First-principles data

[r²SCAN] Mo-Pd compound MoPd4 (I4/m, no. 87): partial DOS of Mo 4d states at EF per eV and Mo atom = 1.74, partial DOS of Pd 4d states at EF per eV and Pd atom = 0.48
[r²SCAN] Mg-Pd-Cd compound Mg6PdCd2 (P-62m, no. 189): partial DOS of Pd 4d states at EF per eV and Pd atom = 0.10, partial DOS of Cd 4d states at EF per eV and Cd atom = 0.004
[r2SCAN+U] NiPtGeO6 (P-31c, no. 163): partial DOS of Ni 3d states at EF per eV and Ni atom = 0.18, partial DOS of Pt 5d states at EF per eV and Pt atom = 0.44, partial DOS of Ge 4s states at EF per eV and Ge atom = 0.005, partial DOS of Ge 4p states at EF per eV and Ge atom = 0.014, partial DOS of O 2p states at EF per eV and O atom = 0.29
[r²SCAN] Ba-Ru-Zn-Ga compound BaRuZn2Ga (P4/mmm, no. 123): partial DOS of Ba 5d states at EF per eV and Ba atom = 0.38, partial DOS of Ru 4d states at EF per eV and Ru atom = 0.45, partial DOS of Zn 3d states at EF per eV and Zn atom = 0.011, partial DOS of Ga 4s states at EF per eV and Ga atom = 0.022, partial DOS of Ga 4p states at EF per eV and Ga atom = 0.52
[r²SCAN] La-Pt-Cu compound La2PtCu (Amm2, no. 38): partial DOS of La 5d states at EF per eV and La atom = 1.27, partial DOS of La 4f states at EF per eV and La atom = 0.12, partial DOS of Pt 5d states at EF per eV and Pt atom = 0.14, partial DOS of Cu 3d states at EF per eV and Cu atom = 0.088
[r²SCAN] Y2TaPt4Si3 (P-4m2): partial DOS of Y 4d states at EF per eV and Y atom = 0.70, partial DOS of Ta 5d states at EF per eV and Ta atom = 0.55, partial DOS of Pt 5d states at EF per eV and Pt atom = 0.33, partial DOS of Si 3p states at EF per eV and Si atom = 0.28
[r²SCAN] Ca-Ni-Cu compound CaNi2Cu3 (P6/mmm, no. 191): partial DOS of Ca 3d states at EF per eV and Ca atom = 0.19, partial DOS of Ni 3d states at EF per eV and Ni atom = 0.64, partial DOS of Cu 3d states at EF per eV and Cu atom = 0.11
[r²SCAN] Pd-Au-Bi compound Pd5AuBi4 (I4, no. 79): partial DOS of Pd 4d states at EF per eV and Pd atom = 0.24, partial DOS of Au 5d states at EF per eV and Au atom = 0.10, partial DOS of Bi 6s states at EF per eV and Bi atom = 0.041, partial DOS of Bi 6p states at EF per eV and Bi atom = 0.52
[r²SCAN] Pd6Cu5S (Immm): partial DOS of Pd 4d states at EF per eV and Pd atom = 0.33, partial DOS of Cu 3d states at EF per eV and Cu atom = 0.15, partial DOS of S 3p states at EF per eV and S atom = 0.68
[r²SCAN] strontium palladium silicide (SrPd3Si2) (P6/mmm, no. 191): partial DOS of Sr 4d states at EF per eV and Sr atom = 0.68, partial DOS of Pd 4d states at EF per eV and Pd atom = 0.19, partial DOS of Si 3p states at EF per eV and Si atom = 0.38
[r2SCAN+rVV10] silver tin selenide (AgSn3Se4) (I4/mmm, no. 139): partial DOS of Ag 4d states at EF per eV and Ag atom = 0.17, partial DOS of Sn 5s states at EF per eV and Sn atom = 0.20, partial DOS of Sn 5p states at EF per eV and Sn atom = 0.14, partial DOS of Se 4p states at EF per eV and Se atom = 0.37
[r²SCAN] ZrFe4Al8 (I4/mmm): partial DOS of Zr 4d states at EF per eV and Zr atom = 0.79, partial DOS of Fe 3d states at EF per eV and Fe atom = 0.71, partial DOS of Al 3p states at EF per eV and Al atom = 0.16
[r2SCAN+rVV10] PdSn4As2 (C2/m): partial DOS of Pd 4d states at EF per eV and Pd atom = 0.13, partial DOS of Sn 5s states at EF per eV and Sn atom = 0.056, partial DOS of Sn 5p states at EF per eV and Sn atom = 0.26, partial DOS of As 4s states at EF per eV and As atom = 0.014, partial DOS of As 4p states at EF per eV and As atom = 0.093
[r²SCAN] Ca-In-Ga-Sn compound CaInGaSn (Pmmm, no. 47): partial DOS of Sn 5p states at EF per eV and Sn atom = 0.39
[r²SCAN] Rh-Sn compound Rh3Sn2 (P-3m1, no. 164): partial DOS of Rh 4d states at EF per eV and Rh atom = 0.36, partial DOS of Sn 5s states at EF per eV and Sn atom = 0.029, partial DOS of Sn 5p states at EF per eV and Sn atom = 0.092
[r²SCAN] Sc3In (Pm-3m): partial DOS of Sc 3d states at EF per eV and Sc atom = 0.67, partial DOS of In 5s states at EF per eV and In atom = 0.003, partial DOS of In 5p states at EF per eV and In atom = 0.15
[r²SCAN] Ta2Cu3Ge (P63/mmc): partial DOS of Ta 5d states at EF per eV and Ta atom = 1.67, partial DOS of Cu 3d states at EF per eV and Cu atom = 0.22, partial DOS of Ge 4s states at EF per eV and Ge atom = 0.022, partial DOS of Ge 4p states at EF per eV and Ge atom = 0.16
[r²SCAN] Ca-In-Sn compound Ca5In2Sn (I4/mcm, no. 140): partial DOS of Ca 3d states at EF per eV and Ca atom = 0.47, partial DOS of In 5s states at EF per eV and In atom = 0.010, partial DOS of In 5p states at EF per eV and In atom = 0.94, partial DOS of Sn 5s states at EF per eV and Sn atom = 0.016, partial DOS of Sn 5p states at EF per eV and Sn atom = 0.40
[r²SCAN] Ba-Ag-Au compound Ba6AgAu5 (Immm, no. 71): partial DOS of Ba 5d states at EF per eV and Ba atom = 1.13, partial DOS of Ag 4d states at EF per eV and Ag atom = 0.036, partial DOS of Au 5d states at EF per eV and Au atom = 0.058
[r²SCAN] K3NaMg2F9 (P-3m1): partial DOS of F 2p states at EF per eV and F atom = 1.14
[r²SCAN] Ac-Au-Al-Sn compound Ac2Au3Al4Sn (P-4m2, no. 115): partial DOS of Ac 6d states at EF per eV and Ac atom = 0.59, partial DOS of Ac 5f states at EF per eV and Ac atom = 0.093, partial DOS of Au 5d states at EF per eV and Au atom = 0.073, partial DOS of Al 3p states at EF per eV and Al atom = 0.28, partial DOS of Sn 5s states at EF per eV and Sn atom = 0.043, partial DOS of Sn 5p states at EF per eV and Sn atom = 0.19
[r2SCAN+U] Tl2AgNpBr8 (P2/m): partial DOS of Tl 6s states at EF per eV and Tl atom = 0.43, partial DOS of Tl 6p states at EF per eV and Tl atom = 0.043, partial DOS of Ag 4d states at EF per eV and Ag atom = 0.84, partial DOS of Np 6d states at EF per eV and Np atom = 0.081, partial DOS of Np 5f states at EF per eV and Np atom = 0.19, partial DOS of Br 4p states at EF per eV and Br atom = 0.46
[r²SCAN] Y2Ga9Al (P4/mmm): partial DOS of Y 4d states at EF per eV and Y atom = 0.42, partial DOS of Ga 4s states at EF per eV and Ga atom = 0.10, partial DOS of Ga 4p states at EF per eV and Ga atom = 0.27, partial DOS of Al 3p states at EF per eV and Al atom = 0.12
[r²SCAN] Ti-Pt-Au compound Ti2PtAu (P4/mmm, no. 123): partial DOS of Ti 3d states at EF per eV and Ti atom = 1.00, partial DOS of Pt 5d states at EF per eV and Pt atom = 0.29, partial DOS of Au 5d states at EF per eV and Au atom = 0.15
[r²SCAN] strontium platinum nitride (SrPtN) (P4_2/mmc, no. 131): partial DOS of Sr 4d states at EF per eV and Sr atom = 0.14, partial DOS of Pt 5d states at EF per eV and Pt atom = 0.35, partial DOS of N 2p states at EF per eV and N atom = 0.33
[r²SCAN] Mg-Ni-Pd-Ga compound MgNiPd4Ga2 (P4/mmm, no. 123): partial DOS of Ni 3d states at EF per eV and Ni atom = 0.40, partial DOS of Pd 4d states at EF per eV and Pd atom = 0.11, partial DOS of Ga 4s states at EF per eV and Ga atom = 0.016, partial DOS of Ga 4p states at EF per eV and Ga atom = 0.22
[r²SCAN] Ag-In compound AgIn (C2/m, no. 12): partial DOS of Ag 4d states at EF per eV and Ag atom = 0.048, partial DOS of In 5s states at EF per eV and In atom = 0.11, partial DOS of In 5p states at EF per eV and In atom = 0.33
[r2SCAN+rVV10] copper gold telluride (CuAuTe2) (C2/m, no. 12): partial DOS of Cu 3d states at EF per eV and Cu atom = 0.12, partial DOS of Au 5d states at EF per eV and Au atom = 0.091, partial DOS of Te 5s states at EF per eV and Te atom = 0.012, partial DOS of Te 5p states at EF per eV and Te atom = 0.39
[r²SCAN] scandium silver carbide (Sc3AgC) (Imma, no. 74): partial DOS of Sc 3d states at EF per eV and Sc atom = 1.24, partial DOS of Ag 4d states at EF per eV and Ag atom = 0.060, partial DOS of C 2p states at EF per eV and C atom = 0.13
[r²SCAN] zirconium copper germanide (Zr2CuGe) (P2_1/m, no. 11): partial DOS of Zr 4d states at EF per eV and Zr atom = 1.16, partial DOS of Cu 3d states at EF per eV and Cu atom = 0.19, partial DOS of Ge 4s states at EF per eV and Ge atom = 0.012, partial DOS of Ge 4p states at EF per eV and Ge atom = 0.17
[r²SCAN] YbNiSi2 (Cmcm): partial DOS of Yb 5d states at EF per eV and Yb atom = 0.36, partial DOS of Yb 4f states at EF per eV and Yb atom = 1.06, partial DOS of Ni 3d states at EF per eV and Ni atom = 0.32, partial DOS of Si 3p states at EF per eV and Si atom = 0.23
[r²SCAN] Hf2NiSn (P21/m): partial DOS of Hf 5d states at EF per eV and Hf atom = 0.79, partial DOS of Ni 3d states at EF per eV and Ni atom = 0.44, partial DOS of Sn 5s states at EF per eV and Sn atom = 0.013, partial DOS of Sn 5p states at EF per eV and Sn atom = 0.20